Q: What does MACE-MPA-0 (machine-learned potential) give for Ni2InSb (No. 225)?
A: The heat of formation is 0.03 eV per atom.